Computed values

bilayer of GaSe-type Ga2SSe (Se-Ga-Ga-S from the bottom) on H-MoTe2 in AbA BaaB stacking, stacking listed bottom to top, anions in uppercase, layers strained to a common in-plane lattice constant by r2SCAN+rVV10 (remark: not checked against measurements) → energy of the valence band top at K measured from the vacuum level above -5.336 eV, layer 1 contribution to the VBM (layers counted from the bottom) 100 %, layer 2 contribution to the VBM (layers counted from the bottom) 0.00 %, conduction band edge at K with respect to the vacuum level above the slab -4.290 eV, CBM weight on layer 1 from the bottom 100 %, CBM weight on layer 2 from the bottom 0.00 %
gaseous bis(acetylacetonato)palladium (Pd(acac)2), C atom (bonded to 3 H and C; one of 4 alike), molecule in isolation by r2SCAN ΔSCF on r2SCAN+rVV10 geometries (remark: its lab check passed, but lacked some of these elements) → C 1s BE (vs. E_vac, one-point calibration to experiment) 290.56 eV, C 1s BE shift from C with 4 bonded H neighbors in CH4 vapor -0.28 eV, C 1s XPS shift due to initial-state effects, relative to C with 4 bonded H neighbors in CH4 vapor 0.64 eV, C 1s core-level shift minus its initial-state part, relative to C bonded to 4 H in gas-phase CH4 -0.92 eV
the reaction O2* → 2 O* on Ni-terminated δ-Ni2Si(100) (axes b < a < c) by rev-vdW-DF2 (remark: it probably has a faster way to split) → stretched O–O distance of the dissociating bond in the transition state 1.75 Å, magnitude of the TS imaginary frequency with the slab atoms held fixed 392 cm^-1, net atomic Bader charges summed over the adsorbate in the transition state -1.46 e, zero-point energy contribution to the forward activation barrier -0.03 eV
gas-phase dissociation BH(OEt)⁺ → BH + OEt⁺ (rearranged) by ωB97M-V//ωB97X-D3(BJ) (remark: not checked against measurements) → dissociation energy D_0 5.24 eV
InGaZnO4 in a low-density amorphous state at 4.75 g/cm³, O atom (bonded to 1 In, 1 Ga and 1 Zn; 3.17 Å from the defect) at an O vacancy holding two H (charge 0; as two H on metals; the missing O was bonded to 2 In, 1 Ga and 1 Zn; nearest metals In at 2.0 Å, Ga at 2.3 Å, In at 2.5 Å, Zn at 2.5 Å and Zn at 3.4 Å) by LAK on r2SCAN geometries (remark: such values missed their lab check; a learned potential made the glass) → ¹⁷O NMR quadrupolar coupling parameter C_Q 5.88 MHz
single Li atom on suspended graphene with a hexavacancy (one C6 ring missing) whose 6 rim atoms are each saturated with one H, saddle-point geometry for through-sheet diffusion by r2SCAN+rVV10 (remark: the spin state depends on the k-mesh) → m_Hirshfeld(Li) 0.00 Bohr magnetons, net magnetic moment (spin) 0 Bohr magnetons
splitting of surface-bound SiH2N(CH3)2 into surface-bound SiHN(CH3)2 and one hydrogen adatom on the silicon/titanium-terminated (131) face of C54 TiSi2 (a-axis shortest, c-axis longest) by harmonic transition-state theory on rev-vdW-DF2 (remark: this method missed its lab check on barriers) → decadic logarithm of the forward rate coefficient in s⁻¹ at 200 °C 5.7, decadic logarithm of the forward rate coefficient in s⁻¹ at 300 °C 7.2, decadic logarithm of the forward rate coefficient in s⁻¹ at 400 °C 8.2, log10 of the reverse rate constant in s⁻¹ at 300 °C, per site at unit coverages 6.6
H-covered Si(110), reaction GeH3SiH3(g) + H* → SiH3* + GeH4(g) (exchange with a surface group; the molecule's Si atom gives one of its own H atoms to the leaving group, and takes the surface's) at a surface Si atom, 1.25 nm² cell by transition-state theory on HSE06-D3(BJ)//r2SCAN+rVV10 (remark: not checked against measurements) → log10(k_f/s⁻¹) at 800 °C starting from the adsorbed pre-reaction complex 3.5, log10(k_f/s⁻¹) at 1000 °C starting from the adsorbed pre-reaction complex 4.9
pristine TiO2-terminated (001) facet of SrTiO3 in its tetragonal phase, etch step *Ti + *OH + HCl(g) → *Ti-Cl + H2O(g) (HCl turning OH into H2O, with its Cl going to Ti; once the site has reacted with 1 HCl), 1.21 nm² supercell by r2SCAN+rVV10 (remark: not checked against measurements; a barrierless path may exist; a better way to the gas may need less; the barrier may be largely the molecule's release from another site) → overall barrier including desorption (largest rise from any state to a later one) 1.34 eV
two-atom system of uncharged Be and Br in free space, energies in the center-of-mass system, classical scattering by the repulsive branch of the lowest state identified by scalar-relativistic LDA (remark: not checked against measurements) → momentum-transfer cross section at 100 eV 2.16 Å², momentum-transfer cross section at 300 eV 1.10 Å², momentum-transfer cross section at 1000 eV 0.473 Å², momentum-transfer cross section at 3000 eV 0.180 Å²
the gas-phase dissociative ionization e⁻ + tBu-dad → (CH3)3CNCHCNC(CH3)3 + H⁺ + 2 e⁻, parent molecule: 1,4-di-tert-butyl-1,4-diazabutadiene by ωB97M-V//ωB97X-D3(BJ) → thermochemical threshold E_th(0 K) 17.44 eV
gas-phase reaction Ti(OiPr)4 + NH3 → Ti(NH2)(OiPr)3 + iPrOH by PBE0-D3(BJ) → imaginary frequency of the transition state (absolute value) 831 cm^-1, R_TS(N-H) for bond breaking 1.363 Å, R_TS(Ti-O) for bond breaking 2.131 Å, forming O-H bond length in the transition state 1.132 Å, forming Ti-N bond length in the transition state 2.107 Å